Crystal	Method	Remark	Result
a single Ti adatom at an A step (with a square microfacet) of Hf(0001)	transition-state theory on RPBE with PBEsol's prefactor	the same calculation in r2SCAN+rVV10 missed its lab check on barriers; the slab's magnetism may be an artefact; the prefactor is assumed, and may be tenfold off	rate per path of descending the step by exchange (25 °C) 0.18 s⁻¹; rate per path of descending the step by exchange (100 °C) 74 s⁻¹; rate per path of descending the step by exchange (250 °C) 71000 s⁻¹; rate per path of descending the step by exchange (400 °C) 3.2e+06 s⁻¹
a single Ta adatom at an A step (with a square microfacet) of Ru(0001)	transition-state theory on r²SCAN+rVV10 with PBEsol's prefactor	this method missed its lab check on barriers; the slab's magnetism may be an artefact; the prefactor is assumed, and may be tenfold off	rate per path of descending the step by exchange (25 °C) 4.9e+07 s⁻¹; rate per path of descending the step by exchange (100 °C) 4.2e+08 s⁻¹; rate per path of descending the step by exchange (250 °C) 4.8e+09 s⁻¹; rate per path of descending the step by exchange (400 °C) 1.9e+10 s⁻¹
adsorbed Bi monomer at a type-B step (triangular microfacet) on Pt(111)	transition-state theory on PBEsol	the same calculation in r2SCAN+rVV10 missed its lab check on barriers; the prefactor is assumed, and may be tenfold off	rate per path of descending the step by exchange (25 °C) 0.19 s⁻¹; rate per path of descending the step by exchange (100 °C) 75 s⁻¹; rate per path of descending the step by exchange (250 °C) 70000 s⁻¹; rate per path of descending the step by exchange (400 °C) 3.1e+06 s⁻¹
single gold adatom at an A-type step, with its square microfacet, on Zr(0001)	transition-state theory on PBEsol	the same calculation in r2SCAN+rVV10 missed its lab check on barriers; the prefactor is assumed, and may be tenfold off	rate per path of descending the step by exchange (25 °C) 2e+08 s⁻¹; rate per path of descending the step by exchange (100 °C) 1.2e+09 s⁻¹; rate per path of descending the step by exchange (250 °C) 8.9e+09 s⁻¹; rate per path of descending the step by exchange (400 °C) 2.7e+10 s⁻¹
adsorbed Mn monomer at a type-B step (triangular microfacet) on Ir(111)	transition-state theory on r²SCAN+rVV10	this method missed its lab check on barriers; the prefactor is assumed, and may be tenfold off	rate per path of descending the step by exchange (25 °C) 0.00014 s⁻¹; rate per path of descending the step by exchange (100 °C) 0.25 s⁻¹; rate per path of descending the step by exchange (250 °C) 1300 s⁻¹; rate per path of descending the step by exchange (400 °C) 150000 s⁻¹
a single Nb adatom at a close-packed step of Cu(100)	transition-state theory on r²SCAN+rVV10	this method missed its lab check on barriers; the adatom is metastable, as it's lower once it enters or rearranges the surface; functionals disagree on its spin; the prefactor is assumed, and may be tenfold off	rate per path of descending the step by exchange (25 °C) 1.2e+06 s⁻¹; rate per path of descending the step by exchange (100 °C) 2.3e+07 s⁻¹; rate per path of descending the step by exchange (250 °C) 6.6e+08 s⁻¹; rate per path of descending the step by exchange (400 °C) 4.3e+09 s⁻¹
one adsorbed Pd atom at a close-packed step edge of Pd(100)	transition-state theory on RPBE with PBEsol's prefactor	the same calculation in r2SCAN+rVV10 missed its lab check on barriers; the slab's magnetism may be an artefact; the prefactor is assumed, and may be tenfold off	rate per path of descending the step by exchange (25 °C) 0.10 s⁻¹; rate per path of descending the step by exchange (100 °C) 50 s⁻¹; rate per path of descending the step by exchange (250 °C) 61000 s⁻¹; rate per path of descending the step by exchange (400 °C) 3.1e+06 s⁻¹
single tungsten adatom at an A-type step, with its square microfacet, on Rh(111)	transition-state theory on RPBE with PBEsol's prefactor	the same calculation in r2SCAN+rVV10 missed its lab check on barriers; the adatom is metastable, as it's lower once it enters or rearranges the surface; the prefactor is assumed, and may be tenfold off	rate per path of descending the step by exchange (25 °C) 1.9e+09 s⁻¹; rate per path of descending the step by exchange (100 °C) 8.2e+09 s⁻¹; rate per path of descending the step by exchange (250 °C) 4.4e+10 s⁻¹; rate per path of descending the step by exchange (400 °C) 1.1e+11 s⁻¹
a single In adatom at a B step (with a triangular microfacet) of Au(111)	transition-state theory on r²SCAN+rVV10	this method missed its lab check on barriers; the prefactor is assumed, and may be tenfold off	rate per path of descending the step by exchange (25 °C) 9.9e+08 s⁻¹; rate per path of descending the step by exchange (100 °C) 4.1e+09 s⁻¹; rate per path of descending the step by exchange (250 °C) 2e+10 s⁻¹; rate per path of descending the step by exchange (400 °C) 5e+10 s⁻¹
single zirconium adatom at an A-type step, with its square microfacet, on Os(0001)	transition-state theory on PBEsol with r²SCAN+rVV10's prefactor	the same calculation in r2SCAN+rVV10 missed its lab check on barriers; the prefactor is assumed, and may be tenfold off	rate per path of descending the step by exchange (25 °C) 9e-06 s⁻¹; rate per path of descending the step by exchange (100 °C) 0.029 s⁻¹; rate per path of descending the step by exchange (250 °C) 290 s⁻¹; rate per path of descending the step by exchange (400 °C) 48000 s⁻¹
single aluminum adatom at an A-type step, with its square microfacet, on Mg(0001)	transition-state theory on PBEsol with r²SCAN+rVV10's prefactor	the same calculation in r2SCAN+rVV10 missed its lab check on barriers; the adatom is metastable, as it's lower once it enters or rearranges the surface; the prefactor is assumed, and may be tenfold off	rate per path of descending the step by exchange (25 °C) 4.6e+10 s⁻¹; rate per path of descending the step by exchange (100 °C) 1e+11 s⁻¹